Computed values

With DFT-PBEsol, we obtain for antipolar orthorhombic (Pbca) ZrO2 with Ti on 12.5% of the cation sites (clamped to the polar phase's (001) plane at -2% biaxial strain, in its own lowest orientation, one quasi-random Zr28Ti4O64 cell) (remark: not checked against measurements) a shortest axis of the pseudocubic unit cell of 4.907 Å, an intermediate pseudocubic lattice parameter of 5.136 Å and a longest pseudocubic lattice constant of 5.212 Å. Calculations on the P21/c monoclinic phase of Hf0.25Zr0.75O2 with Ba dopants at 3.12% of cation sites and charge-neutralizing O vacancies at 1.56% of sites (zero pressure, one Zr24Hf7BaO63 SQS) with DFT-HSE06 (remark: not checked against measurements) yield a shortest axis of the pseudocubic unit cell of 5.148 Å, an intermediate pseudocubic lattice parameter of 5.223 Å and a longest pseudocubic lattice constant of 5.324 Å. Calculations on antipolar o-ZrO2 (Pbca) with Sn substituted at 6.25% of the cation sites (epitaxial constraint: polar phase (111), biaxial strain +2%, orientation of lowest energy for this phase, 1 SQS, Zr30Sn2O64) with DFT-PBEsol (remark: not checked against measurements) yield a shortest axis of the pseudocubic unit cell of 5.075 Å, an intermediate pseudocubic lattice parameter of 5.110 Å and a longest pseudocubic lattice constant of 5.294 Å. Calculations on HfO2:Ba,Nb (6.25 and 12.5 cat%, respectively) in the monoclinic P21/c phase (zero pressure, one Hf26Nb4Ba2O64 SQS) with DFT-PBEsol (remark: not checked against measurements) yield a shortest axis of the pseudocubic unit cell of 5.152 Å, an intermediate pseudocubic lattice parameter of 5.195 Å and a longest pseudocubic lattice constant of 5.297 Å. With DFT-PBEsol, we obtain for tetragonal (P42/nmc) Hf0.5Zr0.5O2 co-doped with 6.25 at.% Sr and 6.25 at.% W (cation basis) (zero pressure, one Hf14Zr14Sr2W2O64 SQS) (remark: not checked against measurements; the tetragonal cell is distorted, and is tetragonal only on average) a shortest axis of the pseudocubic unit cell of 5.092 Å, an intermediate pseudocubic lattice parameter of 5.096 Å and a longest pseudocubic lattice constant of 5.243 Å. Calculations on Y/Mo-codoped ZrO2 in the antipolar Pbca phase, 6.25 cation% Y and 3.12 cation% Mo (zero pressure, one Zr29Y2MoO64 SQS) with r²SCAN+rVV10 (remark: not checked against measurements) yield a shortest axis of the pseudocubic unit cell of 5.044 Å, an intermediate pseudocubic lattice parameter of 5.095 Å and a longest pseudocubic lattice constant of 5.267 Å. With r²SCAN+rVV10, we obtain for HfO2:Y,V (6.25 and 6.25 cat%, respectively) in the monoclinic P21/c phase (zero pressure, one Hf28Y2V2O64 SQS) (remark: not checked against measurements) a shortest axis of the pseudocubic unit cell of 5.089 Å, an intermediate pseudocubic lattice parameter of 5.162 Å and a longest pseudocubic lattice constant of 5.308 Å. Calculations on antipolar orthorhombic (Pbca) HfO2 with Lu on 6.25% of the cation sites and compensating vacancies on 1.56% of the O sites (clamped to the polar phase's (111) plane at +2% biaxial strain, in its own lowest orientation, one quasi-random Hf30Lu2O63 cell) with r²SCAN+rVV10 (remark: not checked against measurements) yield a shortest axis of the pseudocubic unit cell of 5.053 Å, an intermediate pseudocubic lattice parameter of 5.113 Å and a longest pseudocubic lattice constant of 5.265 Å. Calculations on non-polar orthorhombic HfO2 (space group Pbcn) doped with 6.25 cat.% Ti (epitaxial constraint: polar phase (001), biaxial strain +1%, orientation of lowest energy for this phase, 1 SQS, Hf30Ti2O64) with DFT-PBEsol (remark: not checked against measurements) yield a shortest axis of the pseudocubic unit cell of 5.049 Å, an intermediate pseudocubic lattice parameter of 5.271 Å and a longest pseudocubic lattice constant of 5.551 Å. With DFT (LDA), we obtain for antipolar orthorhombic (Pbca) HfO2 doped with 6.25 cat.% Gd, charge-compensated by oxygen vacancies on 1.56% of the O sites (epitaxial constraint: polar phase (001), biaxial strain +2%, orientation of lowest energy for this phase, 1 SQS, Hf30Gd2O63) (remark: not checked against measurements) a shortest axis of the pseudocubic unit cell of 4.906 Å, an intermediate pseudocubic lattice parameter of 5.095 Å and a longest pseudocubic lattice constant of 5.303 Å. With DFT (LDA), we obtain for antipolar o-Hf0.75Zr0.25O2 (Pbca) with Si substituted at 3.12% of the cation sites (zero pressure, one Hf23Zr8SiO64 SQS) (remark: not checked against measurements) a shortest axis of the pseudocubic unit cell of 4.948 Å, an intermediate pseudocubic lattice parameter of 5.006 Å and a longest pseudocubic lattice constant of 5.169 Å. With r²SCAN+rVV10, we obtain for Sc/Mo-codoped HfO2 in the antipolar Pbca phase, 6.25 cation% Sc and 3.12 cation% Mo (zero pressure, one Hf29Sc2MoO64 SQS) (remark: not checked against measurements) a shortest axis of the pseudocubic unit cell of 4.982 Å, an intermediate pseudocubic lattice parameter of 5.042 Å and a longest pseudocubic lattice constant of 5.212 Å. Calculations on HfO2 (polar orthorhombic Pca2₁) doped with Sc on 6.25% of the cation sublattice and charge-balanced by vacancies on 1.56% of O sites (epitaxial constraint: polar phase (111), biaxial strain +1%, orientation of lowest energy for this phase, 1 SQS, Hf30Sc2O63) with DFT-PBEsol (remark: not checked against measurements) yield a shortest axis of the pseudocubic unit cell of 5.033 Å, an intermediate pseudocubic lattice parameter of 5.076 Å and a longest pseudocubic lattice constant of 5.241 Å. Calculations on Ca/W-codoped Hf0.5Zr0.5O2 in the antipolar Pbca phase, 3.12 cation% Ca and 3.12 cation% W (zero pressure, one Hf15Zr15CaWO64 SQS) with DFT-PBEsol (remark: not checked against measurements) yield a shortest axis of the pseudocubic unit cell of 5.010 Å, an intermediate pseudocubic lattice parameter of 5.065 Å and a longest pseudocubic lattice constant of 5.232 Å. Calculations on antipolar orthorhombic (Pbca) HfO2 doped with 6.25 cat.% Li, charge-compensated by oxygen vacancies on 4.69% of the O sites (zero pressure, one Hf30Li2O61 SQS) with DFT (LDA) (remark: not checked against measurements) yield a shortest axis of the pseudocubic unit cell of 4.936 Å, an intermediate pseudocubic lattice parameter of 5.039 Å and a longest pseudocubic lattice constant of 5.157 Å. With DFT (LDA), we obtain for Ce-substituted Pca2₁ Hf0.5Zr0.5O2, 12.5% of cation sites (epitaxial constraint: polar phase (001), biaxial strain +2%, orientation of lowest energy for this phase, 1 SQS, Hf14Zr14Ce4O64) (remark: not checked against measurements) a shortest axis of the pseudocubic unit cell of 4.982 Å, an intermediate pseudocubic lattice parameter of 5.151 Å and a longest pseudocubic lattice constant of 5.335 Å. Calculations on antipolar orthorhombic (Pbca) HfO2 with Al on 12.5% of the cation sites and compensating vacancies on 3.12% of the O sites (clamped to the polar phase's (001) plane at +2% biaxial strain, in its own lowest orientation, one quasi-random Hf28Al4O62 cell) with DFT-r2SCAN (remark: not checked against measurements) yield a shortest axis of the pseudocubic unit cell of 4.901 Å, an intermediate pseudocubic lattice parameter of 5.082 Å and a longest pseudocubic lattice constant of 5.383 Å. With DFT-PBEsol, we obtain for antipolar o-Hf0.75Zr0.25O2 (Pbca) with Ge substituted at 3.12% of the cation sites (zero pressure, one Hf23Zr8GeO64 SQS) (remark: not checked against measurements) a shortest axis of the pseudocubic unit cell of 4.995 Å, an intermediate pseudocubic lattice parameter of 5.045 Å and a longest pseudocubic lattice constant of 5.212 Å. Calculations on antipolar orthorhombic (Pbca) Hf0.5Zr0.5O2 doped with 6.25 cat.% Ba, charge-compensated by oxygen vacancies on 3.12% of the O sites (epitaxial constraint: polar phase (001), biaxial strain -2%, orientation of lowest energy for this phase, 1 SQS, Hf15Zr15Ba2O62) with DFT (LDA) (remark: not checked against measurements) yield a shortest axis of the pseudocubic unit cell of 4.892 Å, an intermediate pseudocubic lattice parameter of 5.136 Å and a longest pseudocubic lattice constant of 5.245 Å. With DFT-HSE06, we obtain for Hf0.5Zr0.5O2:Al,P (3.12 and 3.12 cat%, respectively) in the monoclinic P21/c phase (zero pressure, one Hf15Zr15AlPO64 SQS) (remark: not checked against measurements) a shortest axis of the pseudocubic unit cell of 5.118 Å, an intermediate pseudocubic lattice parameter of 5.156 Å and a longest pseudocubic lattice constant of 5.349 Å. Calculations on antipolar orthorhombic (Pbca) Hf0.5Zr0.5O2 with La on 6.25% of the cation sites and Ta on 6.25% of the cation sites (clamped to the polar phase's (001) plane at +2% biaxial strain, in its own lowest orientation, one quasi-random Hf14Zr14La2Ta2O64 cell) with DFT-PBEsol (remark: not checked against measurements) yield a shortest axis of the pseudocubic unit cell of 4.960 Å, an intermediate pseudocubic lattice parameter of 5.173 Å and a longest pseudocubic lattice constant of 5.368 Å. With DFT-HSE06, we obtain for P21/c ZrO2 co-doped with 3.12% Al on the cation sublattice and 1.56% H on the anion sublattice (zero pressure, one Zr31AlO63H SQS) (remark: not checked against measurements) a shortest axis of the pseudocubic unit cell of 5.145 Å, an intermediate pseudocubic lattice parameter of 5.180 Å and a longest pseudocubic lattice constant of 5.330 Å. Calculations on antipolar orthorhombic (Pbca) Hf0.5Zr0.5O2 with S on 1.56% of the anion sites (zero pressure, one Hf16Zr16O63S SQS) with DFT-r2SCAN (remark: not checked against measurements) yield a shortest axis of the pseudocubic unit cell of 5.045 Å, an intermediate pseudocubic lattice parameter of 5.090 Å and a longest pseudocubic lattice constant of 5.267 Å. With DFT-PBEsol, we obtain for antipolar orthorhombic (Pbca) ZrO2 doped with 18.8 cat.% Ho, charge-compensated by oxygen vacancies on 4.69% of the O sites (zero pressure, one Zr26Ho6O61 SQS) (remark: not checked against measurements; the antipolar phase is strongly distorted; a more distorted form of the stress-free antipolar phase is lower) a shortest axis of the pseudocubic unit cell of 5.089 Å, an intermediate pseudocubic lattice parameter of 5.146 Å and a longest pseudocubic lattice constant of 5.242 Å.